Compound, Space group, Theory, Remark, Result
TlCuS, P4/nmm, r2SCAN+rVV10, -, theoretical VBM–CBM gap 0.27 eV
Cu2ZrBr6, R-3, r2SCAN+rVV10, -, theoretical VBM–CBM gap 1.46 eV
MgZn2Cl6, I212121, rev-vdW-DF2, -, volume per atom 25.4 Å^3/atom
RbYHgS3, P21/m, r2SCAN+rVV10, -, formation energy -1.46 eV atom⁻¹
Cs2Ba2SnTe, P21/m, r2SCAN meta-GGA, -, mass per unit volume 4.45 g/cm3; E_hull (compound itself excluded from the hull) 52 meV per atom; cohesive energy of the solid 2.78 eV atom⁻¹
TaH2 (tantalum dihydride), Pnma, r2SCAN meta-GGA, -, mass per unit volume 13.12 g/cm3; E_hull (compound itself excluded from the hull) 32 meV per atom; DOS at the Fermi level 0.24 per eV per atom
YGa2, P6/mmm, "phonons alone in r2SCAN, at 300 K", -, r2SCAN electron mean free path at 300 K 6.1 nm
K3SbSe3S, Cmc21, r2SCAN+rVV10, -, mass per unit volume 3.43 g/cm3; E_hull (compound itself excluded from the hull) 1 meV per atom; cohesive energy of the solid 3.13 eV atom⁻¹
MoPt2, Immm, r2SCAN meta-GGA, -, formation energy -0.39 eV atom⁻¹
LuOI (lutetium oxide iodide), P4/nmm, r2SCAN+rVV10, without LO-TO splitting, top zone-centre optical mode 549 1/cm
HfGeTe4, Cmc21, derived from G0W0@r2SCAN (with r2SCAN's spin-orbit coupling added), -, theoretical G0W0+SOC band-gap mismatch relative to a target of 0.95 eV 0.21 eV
Rh3TlInSe2, R-3m, r2SCAN meta-GGA, -, mass per unit volume 9.70 g/cm3; E_hull (compound itself excluded from the hull) 19 meV per atom; cohesive energy of the solid 4.11 eV atom⁻¹; DOS at the Fermi level 0.54 per eV per atom